Calculations on Mg3FeF8 in No. 65 with MACE-MPA-0 (machine-learned potential) yield a lowest ω_opt(Γ) (< 0 if imaginary) of 95.23 cm-1.
With SevenNet-0 (machine-learned potential), we obtain for CaZrO2F2 in No. 160 an elastic stiffness coefficient c44 of 67.16 GPa, a ν_VRH of 0.307, a polycrystalline longitudinal sound velocity of 6.738 km/s, a transverse acoustic velocity v_T in polycrystalline form of 3.559 km/s and a Θ_D (elastic) of 506.4 K.
With PET-OMat-S (machine-learned potential), we obtain for famatinite-type Cu3AsSe4 (+1% isotropic strain within the (001) plane) a volume per atom of 22.2 Å³/atom.
With MACE-MPA-0 (machine-learned potential), we obtain for Al2PAs in R3m (+2% biaxial strain in the (0001) plane) a strain-induced change in total energy of 9.533 meV/atom and an average in-plane stress (σ_xx + σ_yy)/2 (tensile > 0) of 3.410 GPa.
With PBEsol, we obtain for ordered TiGe0.5Si1.5 in No. 38 a formation enthalpy of -0.42 eV/atom.
Calculations on Ga5Al3P4As4 in Cm with r2SCAN (remark: doubtful) yield an electron effective mass of 0.37 m0.
Calculations on RuCoNi2Si8 in P4mm (+1% biaxial strain in the (001) plane) with PET-OMat-S (machine-learned potential) yield a strain-induced change in total energy of 0.947 meV/atom and an average in-plane stress (σ_xx + σ_yy)/2 (tensile > 0) of 1.126 GPa.
Calculations on Ag2CuAl in P4/mmm with MACE-MPA-0 (machine-learned potential) (remark: without LO-TO splitting) yield a maximum zone-center phonon frequency (no LO-TO splitting) of 232 cm-1.
With rev-vdW-DF2, we obtain for zinc blende gallium arsenide (+2% isotropic strain within the (001) plane) a theoretical band gap of 0.00 eV. Experimentally, unstrained GaAs (zincblende, F-43m) has a band gap of 1.43 eV.
Calculations on In6N5P in P3m1 (+1.6% biaxial strain in the (0001) plane) with r2SCAN yield an a-axis length of 3.691 Å, a c-axis lattice parameter of 17.69 Å, a mass per unit volume of 6.284 g/cm^3, a nearest-neighbor distance averaged over all atoms of 2.203 Å, a shortest P–neighbor distance in the first coordination shell of 2.445 Å and a longest center-to-vertex distance in the P coordination polyhedron of 2.580 Å.
With rSCAN, we obtain for SiC5 in No. 156 a theoretical band gap of 1.72 eV.
Calculations on YSc4InN6 in No. 38 with PBEsol yield a theoretical band gap of 0.99 eV.
Calculations on AgAl5S8 in No. 216 (external pressure of 9 GPa) with PBE yield a hole eff. mass (directional harmonic avg.) of 0.919 m0.
With PET-OMAD-S (machine-learned potential), we obtain for AlBP2 in No. 187 (remark: doubtful: it includes the strain energy of another functional's geometry) a formation enthalpy of 0.52 eV/atom.
Calculations on Sn2HfRuO6 in No. 225 with SevenNet-l3i5 (machine-learned potential) yield a volume per atom of 13.3 Å³/atom.
Calculations on rock salt magnesium sulfide in No. 225 (+2.25% isotropic strain within the (111) plane) with PBE+D3(BJ) yield a lowest ω_opt(Γ) (< 0 if imaginary) of 231.3 cm-1, a direction-averaged optical dielectric constant of 5.431, a long-wavelength refractive index n_∞ averaged over polarisation directions of 2.330 and a n_e − n_o of -0.013. Experimentally, unstrained MgS (Fm-3m) has a refractive index of 2.271 (at 589 nm, 298 K). Experimentally, unstrained MgS (rock-salt, Fm-3m) has an electronic permittivity of 5.11.
Calculations on orthorhombic tridymite (silica) in No. 20 (uniaxially strained by -1.2% along [100]) with LDA yield a strain-induced change in total energy of 0.360 meV/atom and a uniaxial stress (tension positive) of -0.756 GPa.
Calculations on NiGa2Se4 in No. 121 (+1% isotropic strain within the (001) plane) with SevenNet-0 (machine-learned potential) yield a strain-induced change in total energy of 0.778 meV/atom and an average in-plane stress (σ_xx + σ_yy)/2 (tensile > 0) of 0.520 GPa.
Calculations on tin dioxide in No. 154 with r2SCAN yield an elastic stiffness coefficient c11 of 16.61 GPa, an elastic stiffness coefficient c12 of 13.40 GPa, an elastic stiffness coefficient c13 of 8.03 GPa, an elastic stiffness coefficient c33 of 46.01 GPa and an elastic stiffness coefficient c44 of 2.00 GPa.
With revTPSS, we obtain for TaIrAl2 in I-4m2 (-1.2% uniaxial strain along [110]) (remark: doubtful: it includes the strain energy of another functional's geometry) a strain-induced change in total energy of 1.844 meV/atom.
Calculations on YF3 in Pnma (+4.5% biaxial strain in the (001) plane) with PBE yield a longest center-to-vertex distance in the Y coordination polyhedron of 2.447 Å and a strain perpendicular to the (001) plane of -9.634 %.
With PBE, we obtain for Na2LaYO4 in No. 12 (-3% strain along [100], no Poisson relaxation) a theoretical band gap of 3.98 eV.
Calculations on Ag4In2SnSb in No. 25 (external pressure of 6 GPa) with PBEsol yield a theoretical band gap of 0.00 eV.
With SevenNet-l3i5 (machine-learned potential), we obtain for TaW3Ag in No. 8 (external pressure of 5 GPa) a volume per atom of 16.5 Å³/atom.
With PBE, we obtain for ordered Sn0.5Ge0.5 in No. 119 (uniaxially strained by +1.2% along [110]) a volume per atom of 23.9 Å³/atom.
With PET-MAD-S 1.6+D3(BJ) (machine-learned potential), we obtain for In3GaAlSb5 in Cm a volume per atom of 32.0 Å³/atom.
With GFN1-xTB (tight binding), we obtain for ordered MoS1.25Se0.75 in No. 156 (-1% isotropic strain within the (0001) plane) (remark: doubtful: it relaxed to a cell whose proportions differ from the given one's by over 8%) an electron effective mass of 0.83 m0.
Calculations on rhenium hexachloride in No. 148 (uniaxially strained by -3% along [0001]) with SCAN yield a DOS near E_F (about ±0.2 eV) of 0.459 states/eV per atom, a spin polarization near the Fermi level of 99.97 % and a largest local magnetic moment (spin contribution) of 1.014 Bohr magnetons.
Calculations on LiCoMnO3 in No. 2 with r2SCAN yield a magnetic moment per atom of 0.00 μB per atom.
With PBE, we obtain for HfZrSi2O8 in C222 (remark: doubtful: it includes the strain energy of another functional's geometry) a formation enthalpy of -2.85 eV/atom.
Calculations on ordered Ba0.5Sr0.5TeO3 in No. 6 with LDA yield a volume per atom of 16.6 Å³/atom.
With PBE, we obtain for Cd3SnTe4 in No. 74 (remark: doubtful) a total energy with respect to the P4/mmm-ordered phase of -8.371 meV/atom.